Calculated properties

Ti2V3Cu (R-3m) by HSE06 => volume 14.2 Å³ per atom
Ga₂CuAuTe₄ (I4̄2m) by r2SCAN+SOC => energy of formation -0.28 eV per atom
Zn₂Au₂La (I4/mmm), +0.5% uniaxial strain along [001] by HSE06 => volume 21.2 Å³ per atom
Al₄TaHf (F4̄3m) by LDA => volume 15.7 Å³ per atom
Al₄CdP₄Te (R3m) by HISS => volume 22.5 Å³ per atom
Pt₂Nb (Fd3̄m) by HSE06 => energy of formation -0.35 eV per atom
Y2OSeF2 (R-3m) by r2SCAN (remark: without LO-TO splitting) => top optical phonon 553 cm⁻¹
VCa₂O₃ (Immm), +1.6% uniaxial strain along [010] by PBEsol+DMFT => largest lasting moment of a d shell in the paramagnet 2.931 μB, largest instantaneous moment of a d shell 3.001 μB
LiCsSO₄ (F4̄3m), on the lattice of CsLiSeO4 by HSE06 => theoretical band gap 6.63 eV
Hg₄Mg₂Se₅S (Cm) by HSE06 => theoretical smallest direct gap 1.159 eV
BaMg5P4 (P-3m1) by SG4 => lowest optical phonon at the zone centre (negative if imaginary) 75.88 cm⁻¹, mean electronic relative permittivity 9.361, long-wavelength refractive index (mean over directions) 3.060
WAlS4 (Cmmm) by HSE06 => density of states within about 0.4 eV of the Fermi level 0.408 states/eV per atom
Ti₄C₃ (I4/mmm) by r2SCAN => density 4.697 g/cm³, mean distance to the nearest neighbour 2.111 Å, lattice constant a 4.305 Å, lattice constant c 8.679 Å, mean distance from the Ti site to its first shell of neighbours 2.147 Å
AgMn2GaTe4 (I-42m) by HISS => bulk modulus 44 GPa
CuPS₃ (P4₂/mnm), at 8 GPa by r2SCAN+D4 => static permittivity 9.7
Sc₄OSe₃ (Cmmm) by PBEsol => bulk modulus 101 GPa
RhRuYAs₂ (I4̄m2) by HSE06 => bulk modulus 160 GPa
SnZrHfC (P6̄m2) by PBEsol => lowest optical phonon at the zone centre (negative if imaginary) 59.41 cm⁻¹, resistivity from phonons at 300 K (in the basal plane) 14.06 μΩ cm, resistivity from phonons at 300 K (along c) 39.94 μΩ cm, electron-phonon coupling constant λ 0.393, electrons' mean free path at 300 K 9.121 nm
Mo2MnS2Se4 (P3m1) by r2SCAN-L (remark: not the ground state) => density of states within about 0.2 eV of the Fermi level 0.307 states/eV per atom, spin polarisation near the Fermi level -21.47 %, largest spin moment on one atom 2.912 μB
AlInHg₂I₄ (P1), +2.25% biaxial strain in the (001) plane by PBEsol => lowest optical phonon at the zone centre (negative if imaginary) 10.25 cm⁻¹
HfTe3 (P21/m) by r2SCAN+D3(BJ) => density of states within about 0.4 eV of the Fermi level 0.294 states/eV per atom
Al₄AuAg₃ (P4/mmm) by PET-OMat-S (machine-learned potential) (remark: without LO-TO splitting) => top optical phonon 311 cm⁻¹
MgAuTa₂ (P4/mmm) by WC => density of states within about 0.2 eV of the Fermi level 0.792 states/eV per atom, mean Fermi velocity 4.296 10⁵ m/s
trigonal silver fulminate (AgNCO) (R-3) by r2SCAN+D3(BJ)-ATM => static permittivity 6.3
PbRaLi₂Se₄ (I4̄2m) by r2SCAN (remark: without LO-TO splitting) => top optical phonon 277 cm⁻¹
ScCaSe₂ (R3̄m) by r2SCAN => energy of formation -2.04 eV per atom
MgZnO2 (P4/nmm) by r2SCAN (remark: doubtful: two programs disagree under PBEsol) => lattice thermal conductivity along the c axis at 300 K 11.88 W/(m K)
Si₄As₇N (R3) by PBEsol => volume 16.7 Å³ per atom
AlGe₂Sb (I4̄2d), +0.8% biaxial strain in the (001) plane by optB86b-vdW => volume 27.4 Å³ per atom
NiIr₂La₂ (Immm), +4.5% biaxial strain in the (001) plane by HSE06 => theoretical band gap 0.00 eV
WTaV₂Ge₈ (P1̄) by PET-MAD-S 1.6 (machine-learned potential) => shear modulus (Hill average) 125.3 GPa, Young's modulus (Hill average) 293.1 GPa, highest zone-centre vibration of the computed cell 290.3 cm⁻¹, energy of mixing from VTaGe4 and VWGe4 in the C2/m structure 0.170 meV/atom, Poisson's ratio (Hill average) 0.170, longitudinal speed of sound in a polycrystal 5.702 km/s
RuTi₂Ta (P4/mmm), on the lattice of ZrTi2Ru by PBEsol => resistivity times mean free path, ρλ (in the basal plane) 7.422 10⁻¹⁶ Ω m², resistivity times mean free path, ρλ (along c) 21.61 10⁻¹⁶ Ω m²